monoclinic P21/c Hf0.5Zr0.5O2 with 12.5% cation-site Eu doping and 3.12% of O sites vacant for charge compensation, fully relaxed, single Hf14Zr14Eu4O62 SQS by r²SCAN+rVV10 (remark: not checked against measurements) -> relative energy with respect to the ferroelectric Pca2_1 phase -10.6 meV per formula unit
non-crystalline In-Ga oxide of metal composition In:Ga = 3:1, O atom (bonded to 3 In; to 4 In without the defect; 2.37 Å from the defect) (the lower in coupling of 2 such) at interstitial H (charge -1; as a hydroxyl; nearest metals In at 2.4 Å, In at 2.6 Å, In at 2.8 Å, In at 2.8 Å and In at 3.5 Å) by LAK on r²SCAN geometries (remark: such values missed their lab check; a learned potential made the glass; it may ionize in a larger cell; metals trap two of the electrons, and in HSE06 such forms are almost never as stable as charge +1; includes a lasting rearrangement of the glass) -> electric quadrupole coupling constant C_Q of the O-17 nucleus 3.77 MHz
MgO (Fm-3m), Li on Mg's site, charge +1, spin 1, about Cs symmetry by DD-PBE0 on HSE06 geometries (remark: HSE06, which gave the structure, may spread the hole too far) -> net unpaired spin on all lithium atoms combined -0.01 electrons, net unpaired spin on all magnesium atoms combined -0.05 electrons, net unpaired spin on all oxygen atoms combined 2.06 electrons
Br at the Σ5 (310)[001] symmetric tilt grain boundary in fcc Cu, substituting for Cu 1.6 Å from the boundary plane, one solute atom per 0.81 nm² by DFT (r2SCAN) (remark: this method missed its lab check) -> E_seg vs. substitutional solute in bulk Cu (E_seg < 0: segregation favored) -0.66 eV